First-principles data

formula  symmetry  system  method  remark  result
beta-trisilicon tetranitride  No. 176  carbon-germanium pair (C$_{\mathrm{N}}$–Ge$_{\mathrm{Si}}$), charge 0, spin 1/2, on the N site with 3 Si at a mean 1.73 Å, about Cs symmetry, nucleus: C with 2 Si at 1.80 Å and 1 Ge at 1.86 Å, part of the defect and with the most spin  r²SCAN on HSE06 geometries  -  net spin on the atom (in its Voronoi cell) 0.736 electrons
indium gallium zinc oxide (InGaZnO$_{4}$)  No. 10  antisite zinc on the indium sublattice (Zn$_{\mathrm{In}}$), Ga and Zn ordered in rows, charge +1, spin 1, on the In site with 6 O at a mean 2.19 Å, about Cs symmetry, nucleus: In with 6 O at 2.14 to 2.22 Å, 2.19 Å from the atom with the most spin, mean of 2 alike  PBEsol on HSE06 geometries  the isotropic part lacks core polarization  isotropic ¹¹⁵In hyperfine coupling a -51.0 MHz; axial ¹¹⁵In hyperfine coupling b (A∥ = a + 2b) -0.13 MHz
alpha-quartz silicon(IV) oxide  No. 154  arsenic-vacancy pair (As$_{\mathrm{Si}}$–v$_{\mathrm{O}}$), μ$_{tot}$(q = +2) = 1 μB, μ$_{tot}$(q = +1) = 0 μB, q = +2 in a metastable atomic configuration  DD-r²SCAN  such values missed their lab check  relaxation energy (charge +2, from the geometry of charge +1) 1.42 eV; Huang Rhys factor (charge +2, from the geometry of charge +1) 40; effective phonon energy (charge +2, along the +2/+1 configuration coordinate) 29 meV; relaxation energy (charge +1, from the geometry of charge +2) 1.73 eV; Huang Rhys factor (charge +1, from the geometry of charge +2) 43; effective phonon energy (charge +1, along the +2/+1 configuration coordinate) 34 meV
the reaction Zn(C2H5)2F* + MoO2F* → MoO2(C2H5)F* + Zn(C2H5)F* on Mo(110)  -  -  harmonic transition-state theory on optB88-vdW//rev-vdW-DF2  the same calculation in rev-vdW-DF2 missed its lab check on barriers; a bond is so stretched that an adsorbate may be little more than its pieces; the barrier may be far too high, as the path may not begin at the reactant's lowest pose; only an estimate, as no saddle converged  log10 of the forward rate constant in s⁻¹ (200 °C, per site at unit coverages) 1.2; log10 of the forward rate constant in s⁻¹ (300 °C, per site at unit coverages) 3.3; log10 of the forward rate constant in s⁻¹ (400 °C, per site at unit coverages) 4.7
loss of one F atom from adsorbed CF$_{3}$ to the Cu(111) surface, leaving CF$_{2}$* and F*  -  -  optB88-vdW//rev-vdW-DF2  not checked against measurements  reaction energy (each species adsorbed separately) 0.23 eV
bare HfO$_{2}$(001) (monoclinic, rearranged, 0.9 HCl adsorbed per nm²)  -  1.05 nm² supercell  r²SCAN+rVV10  -  mean Bader charge before the modification (surface O bonded to 1 H of the added atoms) -1.29 e; mean Bader charge after the modification (surface O bonded to 1 H of the added atoms) -1.30 e; mean length of the intact back bonds to Hf before the modification (surface O bonded to 1 H of the added atoms) 1.980 Å; mean length of the intact back bonds to Hf after the modification (surface O bonded to 1 H of the added atoms) 2.166 Å
diamond cubic elemental silicon  -  carbon-zinc pair (C$_{\mathrm{Si}}$–Zn$_{\mathrm{Si}}$), net spin moment: 1 μB for charge -1, 0 μB for charge -2  DD-r²SCAN  the carrier changes its orbital on the way; from an extrapolated curve; such barriers missed their lab check, and real ones can be far lower  classical capture barrier from the configuration-coordinate curves (hole capture at charge -2) 0.70 eV
Ru (0001), bare  -  reaction Hf(NEtMe)4 → C12H31HfN4* + H* (by C-H scission; Hf(NEtMe)4 = tetrakis(ethylmethylamido)hafnium) at a full inhibitor layer of butylphosphonic acid (bound by BuPO3H2 → PC4H10O3* + ½ H2; 5.7 per nm²), less one molecule per cell,, lateral cell area 1.57 nm², under 10 Pa of gas  transition-state theory on r²SCAN+rVV10  not checked against measurements; from a constrained structure, not a true saddle; the final products' energy is unknown; the reference layer relaxed to a lower form; with estimated vibrations  log10 of the net rate per site in s⁻¹, ignoring competing reactions (150 °C) -37.0; log10 of the net rate per site in s⁻¹, ignoring competing reactions (250 °C) -31.3; log10 of the net rate per site in s⁻¹, ignoring competing reactions (350 °C) -27.3